Computed values

Crystal	Case	Functional	Remark	Result
Ce-substituted Pca2₁ ZrO2, 6.25% of cation sites	(001) layer under equibiaxial strain of -2%, one Zr30Ce2O64 special quasi-random cell, domain-wall-free polarization reversal through the tetragonal phase	r2SCAN+rVV10	-	volume per cation site at the transition state 33.50 Å3; calculated VBM–CBM gap (at the transition state) 2.6 eV
polar o-HfO2 with 6.25% of the cations replaced by Sr and 3.12% of the O sites left vacant as compensation	stress-free, single Hf30Sr2O62 special quasirandom structure, lowest-barrier path found without constraints for polarization reversal in 32 formula units	r2SCAN+rVV10	-	volume per cation site at the transition state 33.29 Å3; calculated VBM–CBM gap (at the transition state) 4.3 eV
Sc-doped m-ZrO2 (P21/c), 6.25 cat% Sc, with 1.56% compensating O vacancies	coherent with the (111) plane of the polar phase at 0% biaxial strain, in its own most stable orientation, one SQS supercell (Zr30Sc2O63)	r2SCAN+rVV10	the monoclinic phase is strongly distorted	volume per cation site 35.38 Å3; mean of the two in-plane normal stresses (positive in tension) 3.3 GPa
h-BN-like GaN with 45.8% Sc substitution on the cation sublattice, layers constrained to be planar	unstressed, disorder represented by a single Ga26Sc22N48 quasirandom cell	r2SCAN+rVV10	-	volume per cation site 23.99 Å3; axial ratio 1.286
t-phase (P42/nmc) HfO2 with an uncompensated O-vacancy concentration of 6.25% of O sites	no applied stress or strain, modeled with a Hf32O60 cell	r2SCAN+rVV10	the tetragonal cell is distorted, and is tetragonal only on average	volume per cation site 32.80 Å3
wurtzite Al0.75Sc0.25N with In on 12.5% of the cation sites	stress-free, one quasi-random Al30Sc12In6N48 cell, uniform polarization reversal through the layered hexagonal structure	r2SCAN+rVV10	-	volume per cation site at the transition state 22.48 Å3; c/a ratio at the transition state 1.278; calculated VBM–CBM gap (at the transition state) 2.4 eV
wurtzite Al0.83Sc0.17N with 16.7% Gd on the cation sublattice	fully relaxed, one Al32Sc8Gd8N48 SQS, uniform switching through the layered hexagonal (P6_3/mmc) structure	r2SCAN+rVV10	4f levels left out	volume per cation site at the transition state 23.39 Å3; c/a ratio at the transition state 1.284; calculated VBM–CBM gap (at the transition state) 1.7 eV
wurtzite GaN co-doped with Ca (8.33% of cation sites) and Zr (8.33% of cation sites)	unstressed, disorder represented by a single Ga40Ca4Zr4N48 quasirandom cell	r2SCAN+rVV10	-	volume per cation site 24.14 Å3; axial ratio 1.600; internal parameter u averaged over the cell 0.3819
h-BN-like GaN with 16.7% Gd substitution on the cation sublattice, layers constrained to be planar	0% biaxial strain relative to the wurtzite phase's (0001) plane, one Ga40Gd8N48 SQS cell	r2SCAN+rVV10	-	volume per cation site 24.41 Å3; axial ratio 1.583; mean of the two in-plane normal stresses (positive in tension) -14.1 GPa
Hf0.5Zr0.5O2 + 6.25 at.% Al + 6.25 at.% Ta (cation basis), orthorhombic Pbca, antipolar	unstressed, disorder represented by a single Hf14Zr14Al2Ta2O64 quasirandom cell	r2SCAN+rVV10	-	volume per cation site 32.66 Å3
polar o-HfO2 with 12.5% of the cations replaced by Gd and 3.12% of the O sites left vacant as compensation	(001) film, -2% epitaxial strain, one Hf28Gd4O62 SQS supercell	r2SCAN+rVV10	-	volume per cation site 33.17 Å3; average polar distortion amplitude per anion, measured from the fluorite positions 0.248 Å; mean of the two in-plane normal stresses (positive in tension) -9.1 GPa
layered hexagonal (held flat) Al0.75Sc0.25N with Ga on 8.33% of the cation sites	clamped to the wurtzite phase's (0001) plane at +3% biaxial strain, one quasi-random Al32Sc12Ga4N48 cell	r2SCAN+rVV10	-	volume per cation site 20.87 Å3; axial ratio 1.317; mean of the two in-plane normal stresses (positive in tension) -10.3 GPa
polar o-Hf0.5Zr0.5O2 with 6.25% of the cations replaced by La and 1.56% of the O sites left vacant as compensation	(111) film, ε_xx = ε_yy = -2%, single SQS cell (Hf15Zr15La2O63), lowest unconstrained switching pathway found, 32 f.u. switched	r2SCAN+rVV10	-	volume per cation site at the transition state 33.14 Å3; calculated VBM–CBM gap (at the transition state) 4.2 eV
polar o-HfO2 co-doped with cation-site Sc (3.12%) and anion-site F (1.56%)	fully relaxed, one Hf31ScO63F SQS, uniform switching through the tetragonal P4_2/nmc structure	r2SCAN+rVV10	-	volume per cation site at the transition state 33.13 Å3; calculated VBM–CBM gap (at the transition state) 5.2 eV
wurtzite GaN with 4.17% Sc on the cation sublattice	fully relaxed, one Ga46Sc2N48 SQS, uniform switching through the layered hexagonal (P6_3/mmc) structure	r2SCAN+rVV10	-	volume per cation site at the transition state 22.33 Å3; c/a ratio at the transition state 1.410; calculated VBM–CBM gap (at the transition state) 1.9 eV
wurtzite ZnO co-doped with Na (4.17% of cation sites) and Sc (4.17% of cation sites)	fully relaxed, one Zn44Na2Sc2O48 SQS, uniform switching through the layered hexagonal (P6_3/mmc) structure	r2SCAN+rVV10	-	volume per cation site at the transition state 22.70 Å3; c/a ratio at the transition state 1.293; calculated VBM–CBM gap (at the transition state) 1.5 eV
wurtzite AlN with B on 16.7% of the cation sites	(0001) film at -2% biaxial strain, one quasi-random Al40B8N48 cell	r2SCAN+rVV10	-	volume per cation site 18.57 Å3; axial ratio 1.657; internal parameter u averaged over the cell 0.3772; mean of the two in-plane normal stresses (positive in tension) -11.2 GPa
wurtzite AlN with Be on 16.7% of the cation sites and Sn on 16.7% of the cation sites	stress-free, one quasi-random Al32Be8Sn8N48 cell	r2SCAN+rVV10	-	volume per cation site 21.28 Å3; axial ratio 1.605; internal parameter u averaged over the cell 0.3809
wurtzite AlN with 33.3% Sc on the cation sublattice	(0001) film, ε_xx = ε_yy = +2%, single SQS cell (Al32Sc16N48), lowest unconstrained switching pathway found, 48 f.u. switched	r2SCAN+rVV10	-	volume per cation site at the transition state 23.21 Å3; c/a ratio at the transition state 1.456; calculated VBM–CBM gap (at the transition state) 2.9 eV
polar o-ZrO2 with 3.12% of the cations replaced by Mg and 1.56% of the O sites left vacant as compensation	coherent with the (001) plane of the polar phase at +3% biaxial strain, in its own most stable orientation, one SQS supercell (Zr31MgO63)	r2SCAN+rVV10	-	volume per cation site 35.09 Å3; mean of the two in-plane normal stresses (positive in tension) 8.2 GPa
wurtzite GaN with B on 2.08% of the cation sites	stress-free, one quasi-random Ga47BN48 cell, uniform polarization reversal through the layered hexagonal structure	r2SCAN+rVV10	-	volume per cation site at the transition state 22.19 Å3; c/a ratio at the transition state 1.457; calculated VBM–CBM gap (at the transition state) 2.0 eV
antipolar orthorhombic (Pbca) ZrO2 with Y on 6.25% of the cation sites and compensating vacancies on 1.56% of the O sites	stress-free, one quasi-random Zr30Y2O63 cell	r2SCAN+rVV10	-	volume per cation site 34.01 Å3
oxygen-deficient ferroelectric o-phase ZrO2 (Pca2_1), uncompensated, O-site vacancy fraction 1.56%	no applied stress or strain, modeled with a Zr32O63 cell	r2SCAN+rVV10	-	volume per cation site 33.84 Å3; average polar distortion amplitude per anion, measured from the fluorite positions 0.298 Å
wurtzite GaN with charge-compensating vacancies on 2.08% of cation sites and 2.08% of N sites	no applied stress or strain, modeled with a Ga47N47 cell	r2SCAN+rVV10	-	volume per cation site 22.76 Å3; axial ratio 1.629; internal parameter u averaged over the cell 0.3787